Relaxed structures from a DFT study of the reaction As4(g) → As4* (adsorption of a growth species) on clean GaAs(001)-c(4×4)α

They can include metastable forms and reference structures, such as a clean host or a free molecule. Learned potentials proposed many of the starting structures, and made any amorphous part.

A slab (As39Ga27H12), relaxed in r2SCAN+rVV10 with the first 28 atoms held:
78
Lattice="11.2954 0 0 0 11.2954 0 0 0 27.5" pbc="T T F"
H 0.589 0.589 6
H 6.237 0.589 6
H 2.235 2.235 6
H 7.882 2.235 6
H 5.058 5.058 6
H 10.706 5.058 6
H 0.589 6.237 6
H 6.237 6.237 6
H 2.235 7.882 6
H 7.882 7.882 6
H 5.058 10.706 6
H 10.706 10.706 6
As 1.412 1.412 6.994
As 7.06 1.412 6.994
As 4.236 4.236 6.994
As 9.883 4.236 6.994
As 1.412 7.06 6.994
As 7.06 7.06 6.994
As 4.236 9.883 6.994
As 9.883 9.883 6.994
Ga 2.824 0 8.406
Ga 8.472 0 8.406
Ga 0 2.824 8.406
Ga 5.648 2.824 8.406
Ga 2.824 5.648 8.406
Ga 8.472 5.648 8.406
Ga 0 8.472 8.406
Ga 5.648 8.472 8.406
As 9.876 1.436 9.818
As 4.232 1.46 9.819
As 1.46 4.232 9.819
As 7.098 4.201 9.815
As 4.201 7.098 9.815
As 9.889 7.104 9.819
As 1.436 9.876 9.818
As 7.104 9.889 9.819
Ga 0.023 0.024 11.226
Ga 5.697 0.057 11.206
Ga 5.614 5.613 11.166
Ga 0.056 5.697 11.205
Ga 8.604 8.604 11.247
Ga 2.9 2.899 11.271
Ga 8.556 2.882 11.268
Ga 2.881 8.556 11.268
As 7.091 7.091 12.419
As 1.459 1.459 12.6
As 10.025 4.243 12.637
As 4.242 10.025 12.637
As 7.128 1.454 12.666
As 1.454 7.128 12.665
As 4.267 4.267 12.755
As 9.967 9.967 12.769
Ga 8.471 5.684 13.8
Ga 5.684 8.471 13.8
Ga 2.832 0.151 14.129
Ga 5.634 2.729 14.13
Ga 0.151 2.832 14.129
Ga 2.729 5.635 14.13
Ga 8.654 0.243 14.176
Ga 0.243 8.654 14.176
As 9.836 7.099 15.275
As 7.099 9.836 15.275
As 7.129 4.345 15.383
As 4.344 7.129 15.384
As 10.166 1.395 15.716
As 4.233 1.456 15.683
As 1.457 4.233 15.683
As 1.394 10.166 15.716
Ga 9.301 3.574 16.109
Ga 3.574 9.301 16.109
Ga 6.437 6.437 16.427
As 10.858 5.402 16.791
As 8.186 8.186 16.813
As 5.402 10.858 16.791
As 3.987 4.007 18.527
As 6.332 4.578 18.756
As 4.579 6.346 18.759
As 4.879 4.888 20.673

A slab (As39Ga27H12), relaxed in r2SCAN+rVV10 with the first 28 atoms held:
78
Lattice="11.2954 0 0 0 11.2954 0 0 0 27.5" pbc="T T F"
H 0.589 0.589 6
H 6.237 0.589 6
H 2.235 2.235 6
H 7.882 2.235 6
H 5.058 5.058 6
H 10.706 5.058 6
H 0.589 6.237 6
H 6.237 6.237 6
H 2.235 7.882 6
H 7.882 7.882 6
H 5.058 10.706 6
H 10.706 10.706 6
As 1.412 1.412 6.994
As 7.06 1.412 6.994
As 4.236 4.236 6.994
As 9.883 4.236 6.994
As 1.412 7.06 6.994
As 7.06 7.06 6.994
As 4.236 9.883 6.994
As 9.883 9.883 6.994
Ga 2.824 0 8.406
Ga 8.472 0 8.406
Ga 0 2.824 8.406
Ga 5.648 2.824 8.406
Ga 2.824 5.648 8.406
Ga 8.472 5.648 8.406
Ga 0 8.472 8.406
Ga 5.648 8.472 8.406
As 9.882 1.431 9.81
As 4.232 1.458 9.821
As 1.468 4.228 9.815
As 7.093 4.203 9.816
As 4.195 7.105 9.823
As 9.889 7.104 9.82
As 1.438 9.874 9.822
As 7.101 9.889 9.814
Ga 0.015 0.012 11.227
Ga 5.688 0.044 11.204
Ga 8.572 2.886 11.248
Ga 5.611 5.621 11.17
Ga 0.073 5.7 11.197
Ga 8.595 8.604 11.244
Ga 2.909 2.903 11.274
Ga 2.875 8.561 11.29
As 7.077 7.111 12.418
As 7.171 1.412 12.626
As 1.435 1.476 12.593
As 10.031 4.255 12.608
As 1.449 7.127 12.683
As 4.251 10.024 12.675
As 4.26 4.275 12.765
As 9.961 9.953 12.774
Ga 8.501 5.719 13.761
Ga 5.666 8.433 13.857
Ga 5.767 2.784 14.038
Ga 2.712 0.087 14.109
Ga 0.108 2.835 14.121
Ga 8.65 0.209 14.203
Ga 2.731 5.66 14.172
Ga 0.205 8.627 14.205
As 7.181 4.393 15.292
As 9.8 7.088 15.313
As 7.101 9.774 15.323
As 4.356 7.09 15.441
As 4.361 1.368 15.546
As 10.16 1.377 15.723
As 1.418 4.224 15.663
As 1.369 10.144 15.754
Ga 9.267 3.548 16.111
Ga 3.546 9.24 16.118
Ga 6.298 6.221 16.683
As 10.833 5.371 16.804
As 5.391 10.802 16.814
As 8.109 8.079 16.869
As 4.53 3.525 17.027
As 6.241 2.898 18.641
As 5.962 5.291 19.036
As 4.072 3.762 19.399

A slab (As39Ga27H12), relaxed in r2SCAN+rVV10 with the first 28 atoms held:
78
Lattice="11.2954 0 0 0 11.2954 0 0 0 27.5" pbc="T T F"
H 0.589 0.589 6
H 6.237 0.589 6
H 2.235 2.235 6
H 7.882 2.235 6
H 5.058 5.058 6
H 10.706 5.058 6
H 0.589 6.237 6
H 6.237 6.237 6
H 2.235 7.882 6
H 7.882 7.882 6
H 5.058 10.706 6
H 10.706 10.706 6
As 1.412 1.412 6.994
As 7.06 1.412 6.994
As 4.236 4.236 6.994
As 9.883 4.236 6.994
As 1.412 7.06 6.994
As 7.06 7.06 6.994
As 4.236 9.883 6.994
As 9.883 9.883 6.994
Ga 2.824 0 8.406
Ga 8.472 0 8.406
Ga 0 2.824 8.406
Ga 5.648 2.824 8.406
Ga 2.824 5.648 8.406
Ga 8.472 5.648 8.406
Ga 0 8.472 8.406
Ga 5.648 8.472 8.406
As 9.874 1.439 9.822
As 4.228 1.468 9.815
As 1.458 4.231 9.821
As 7.105 4.195 9.823
As 4.203 7.093 9.816
As 9.889 7.101 9.813
As 1.431 9.882 9.81
As 7.104 9.889 9.82
Ga 0.012 0.015 11.227
Ga 5.701 0.074 11.197
Ga 5.621 5.611 11.17
Ga 0.044 5.688 11.204
Ga 2.886 8.572 11.248
Ga 8.604 8.594 11.243
Ga 2.903 2.909 11.274
Ga 8.561 2.875 11.29
As 7.111 7.077 12.418
As 1.476 1.435 12.593
As 1.412 7.171 12.626
As 4.255 10.031 12.607
As 7.127 1.449 12.683
As 10.024 4.251 12.675
As 4.275 4.26 12.765
As 9.953 9.961 12.774
Ga 5.719 8.501 13.76
Ga 8.432 5.666 13.857
Ga 2.785 5.769 14.038
Ga 2.836 0.108 14.122
Ga 0.087 2.712 14.108
Ga 8.628 0.205 14.205
Ga 5.66 2.73 14.172
Ga 0.209 8.65 14.202
As 9.774 7.101 15.323
As 4.394 7.181 15.29
As 7.088 9.8 15.313
As 7.09 4.356 15.44
As 1.368 4.363 15.545
As 4.224 1.418 15.664
As 1.377 10.16 15.724
As 10.144 1.369 15.753
Ga 9.24 3.547 16.118
Ga 3.548 9.265 16.111
Ga 6.22 6.297 16.684
As 10.801 5.392 16.814
As 5.371 10.832 16.804
As 8.078 8.109 16.869
As 3.522 4.532 17.027
As 2.896 6.248 18.636
As 5.288 5.965 19.036
As 3.754 4.079 19.4

A slab (As39Ga27H12), relaxed in r2SCAN+rVV10 with the first 28 atoms held:
78
Lattice="11.2954 0 0 0 11.2954 0 0 0 27.5" pbc="T T F"
H 0.589 0.589 6
H 6.237 0.589 6
H 2.235 2.235 6
H 7.882 2.235 6
H 5.058 5.058 6
H 10.706 5.058 6
H 0.589 6.237 6
H 6.237 6.237 6
H 2.235 7.882 6
H 7.882 7.882 6
H 5.058 10.706 6
H 10.706 10.706 6
As 1.412 1.412 6.994
As 7.06 1.412 6.994
As 4.236 4.236 6.994
As 9.883 4.236 6.994
As 1.412 7.06 6.994
As 7.06 7.06 6.994
As 4.236 9.883 6.994
As 9.883 9.883 6.994
Ga 2.824 0 8.406
Ga 8.472 0 8.406
Ga 0 2.824 8.406
Ga 5.648 2.824 8.406
Ga 2.824 5.648 8.406
Ga 8.472 5.648 8.406
Ga 0 8.472 8.406
Ga 5.648 8.472 8.406
As 9.878 1.433 9.815
As 4.235 1.457 9.817
As 1.463 4.232 9.82
As 7.092 4.207 9.813
As 4.206 7.096 9.818
As 9.884 7.107 9.819
As 1.436 9.876 9.815
As 7.104 9.886 9.822
Ga 0.034 0.029 11.227
Ga 5.694 0.05 11.208
Ga 5.62 5.621 11.178
Ga 0.052 5.699 11.2
Ga 2.911 2.902 11.271
Ga 8.548 2.879 11.252
Ga 2.878 8.552 11.263
Ga 8.597 8.599 11.257
As 7.094 7.089 12.458
As 1.467 1.473 12.597
As 10.016 4.236 12.614
As 4.229 10.021 12.64
As 7.12 1.46 12.657
As 1.454 7.126 12.662
As 4.274 4.272 12.764
As 9.971 9.968 12.762
Ga 8.494 5.656 13.817
Ga 5.658 8.475 13.823
Ga 2.832 0.165 14.133
Ga 8.666 0.262 14.149
Ga 5.645 2.737 14.142
Ga 0.129 2.848 14.105
Ga 2.715 5.623 14.131
Ga 0.247 8.657 14.17
As 9.866 7.083 15.274
As 7.105 9.857 15.262
As 7.176 4.31 15.427
As 4.303 7.116 15.452
As 10.196 1.396 15.658
As 4.235 1.467 15.693
As 1.441 4.22 15.673
As 1.382 10.18 15.715
Ga 3.552 9.305 16.118
Ga 6.502 6.482 16.166
Ga 9.283 3.513 16.382
As 10.895 5.417 16.82
As 8.193 8.188 16.78
As 5.393 10.853 16.776
As 7.419 1.787 18.06
As 9.101 0.478 19.177
As 9.375 2.882 19.201
As 7.553 1.876 20.472

A slab (As39Ga27H12), relaxed in r2SCAN+rVV10 with the first 28 atoms held:
78
Lattice="11.2954 0 0 0 11.2954 0 0 0 27.5" pbc="T T F"
H 0.589 0.589 6
H 6.237 0.589 6
H 2.235 2.235 6
H 7.882 2.235 6
H 5.058 5.058 6
H 10.706 5.058 6
H 0.589 6.237 6
H 6.237 6.237 6
H 2.235 7.882 6
H 7.882 7.882 6
H 5.058 10.706 6
H 10.706 10.706 6
As 1.412 1.412 6.994
As 7.06 1.412 6.994
As 4.236 4.236 6.994
As 9.883 4.236 6.994
As 1.412 7.06 6.994
As 7.06 7.06 6.994
As 4.236 9.883 6.994
As 9.883 9.883 6.994
Ga 2.824 0 8.406
Ga 8.472 0 8.406
Ga 0 2.824 8.406
Ga 5.648 2.824 8.406
Ga 2.824 5.648 8.406
Ga 8.472 5.648 8.406
Ga 0 8.472 8.406
Ga 5.648 8.472 8.406
As 9.876 1.436 9.816
As 4.232 1.463 9.82
As 1.458 4.235 9.818
As 7.096 4.205 9.818
As 4.208 7.092 9.813
As 9.886 7.104 9.822
As 1.433 9.877 9.815
As 7.107 9.884 9.819
Ga 0.03 0.033 11.227
Ga 5.699 0.052 11.2
Ga 5.621 5.62 11.178
Ga 0.05 5.694 11.208
Ga 2.902 2.912 11.271
Ga 8.552 2.878 11.263
Ga 2.879 8.548 11.252
Ga 8.599 8.597 11.257
As 7.089 7.093 12.458
As 1.472 1.468 12.597
As 10.021 4.229 12.641
As 4.237 10.016 12.614
As 7.126 1.454 12.663
As 1.46 7.12 12.657
As 4.272 4.275 12.764
As 9.967 9.971 12.762
Ga 8.474 5.658 13.824
Ga 5.656 8.494 13.817
Ga 2.848 0.131 14.105
Ga 5.624 2.716 14.132
Ga 0.165 2.832 14.133
Ga 2.737 5.644 14.142
Ga 0.262 8.665 14.149
Ga 8.658 0.248 14.17
As 9.857 7.104 15.263
As 7.084 9.867 15.274
As 4.31 7.175 15.428
As 7.117 4.303 15.453
As 4.22 1.442 15.674
As 10.18 1.382 15.715
As 1.467 4.235 15.693
As 1.396 10.196 15.657
Ga 9.308 3.554 16.12
Ga 6.483 6.502 16.166
Ga 3.516 9.286 16.374
As 10.855 5.394 16.778
As 8.188 8.193 16.78
As 5.418 10.895 16.819
As 1.81 7.431 18.092
As 0.454 9.114 19.151
As 2.852 9.425 19.203
As 1.855 7.62 20.504

A slab (As39Ga27H12), relaxed in r2SCAN+rVV10 with the first 28 atoms held:
78
Lattice="11.2954 0 0 0 11.2954 0 0 0 27.5" pbc="T T F"
H 0.589 0.589 6
H 6.237 0.589 6
H 2.235 2.235 6
H 7.882 2.235 6
H 5.058 5.058 6
H 10.706 5.058 6
H 0.589 6.237 6
H 6.237 6.237 6
H 2.235 7.882 6
H 7.882 7.882 6
H 5.058 10.706 6
H 10.706 10.706 6
As 1.412 1.412 6.994
As 7.06 1.412 6.994
As 4.236 4.236 6.994
As 9.883 4.236 6.994
As 1.412 7.06 6.994
As 7.06 7.06 6.994
As 4.236 9.883 6.994
As 9.883 9.883 6.994
Ga 2.824 0 8.406
Ga 8.472 0 8.406
Ga 0 2.824 8.406
Ga 5.648 2.824 8.406
Ga 2.824 5.648 8.406
Ga 8.472 5.648 8.406
Ga 0 8.472 8.406
Ga 5.648 8.472 8.406
As 9.877 1.433 9.815
As 4.235 1.458 9.818
As 1.463 4.232 9.82
As 7.092 4.208 9.813
As 4.206 7.097 9.818
As 9.884 7.107 9.819
As 1.436 9.876 9.815
As 7.104 9.886 9.822
Ga 0.033 0.029 11.227
Ga 5.694 0.05 11.208
Ga 5.62 5.621 11.178
Ga 0.052 5.699 11.2
Ga 2.911 2.902 11.27
Ga 8.548 2.879 11.251
Ga 2.878 8.552 11.262
Ga 8.597 8.599 11.257
As 7.093 7.089 12.458
As 1.466 1.472 12.597
As 10.015 4.237 12.613
As 4.228 10.021 12.64
As 7.12 1.46 12.657
As 1.454 7.126 12.663
As 4.274 4.273 12.764
As 9.971 9.967 12.761
Ga 8.494 5.657 13.817
Ga 5.657 8.475 13.823
Ga 2.831 0.165 14.133
Ga 8.667 0.262 14.148
Ga 5.643 2.737 14.14
Ga 0.13 2.85 14.104
Ga 2.715 5.623 14.132
Ga 0.247 8.657 14.171
As 9.867 7.083 15.275
As 7.106 9.858 15.262
As 7.174 4.309 15.427
As 4.303 7.116 15.453
As 10.198 1.395 15.656
As 4.235 1.469 15.692
As 1.44 4.221 15.674
As 1.381 10.18 15.717
Ga 3.553 9.308 16.117
Ga 6.502 6.483 16.165
Ga 9.282 3.513 16.375
As 10.892 5.416 16.82
As 8.193 8.188 16.78
As 5.396 10.857 16.774
As 7.417 1.788 18.064
As 9.103 0.439 19.128
As 9.396 2.838 19.206
As 7.582 1.816 20.477
